DFT results

We ran r2SCAN+rVV10 with HSE06 band edges on the rhombohedral RbLaS2(0001)/chalcopyrite-type CuPN2(110) heterojunction, coincidence cell 4 and found that its valence offset (film less substrate) is 0.973 eV and its conduction offset (film less substrate) is 1.11 eV. We ran r2SCAN+rVV10 on orthorhombic MoO<sub>3</sub> (100)/cubic VFeSb (110) and found that its work of separation is 1.68 J/m², its shortest distance across is 1.82 Å and its interface dipole is 2.14 eV. When a (100)-oriented surface of cubic Ca<sub>6</sub>TiO<sub>8</sub> (space group Fm-3m, No. 225) is calculated with DFT (r2SCAN), the surface energy is 0.74 J/m². When C2/c PrNbO4(110) on Fm-3m CaF2(111), fit 2 is calculated with r2SCAN+rVV10, the work of separation is 0.721 J/m², the shortest distance across is 2.41 Å and the interface dipole is -0.734 eV. We ran DFT (r2SCAN) on Sn3Ru on amorphous ZrO2 (remark: a learned potential made the glass) and found that its work function of the parted electrode is 4.32 eV and its unrelaxed work of separation is 0.371 J/m². When GaAs/In<sub>0.9375</sub>Ga<sub>0.0625</sub>P, pseudomorphic on GaAs(001) is calculated with HSE06+SOC, the electron barrier from the first layer into the second is -0.151 eV, the hole barrier from the first layer into the second is 0.301 eV, the theoretical first layer's gap is 1.30 eV and the theoretical second layer's gap is 1.45 eV. We ran r2SCAN+rVV10 with HSE06 band edges on the tetragonal BaNb<sub>4</sub>O<sub>6</sub> (001)/cubic CdS (100) contact (remark: this method failed a lab check: a barrier's change between two metals on one substrate) and found that its electron barrier is -0.282 eV and its hole barrier is 2.39 eV. When Fm-3m ZrB12(100) on P-3m1 BaMg2P2(0001) is calculated with r2SCAN+rVV10 (remark: this method failed a lab check: work of separation), the work of separation is 1.58 J/m².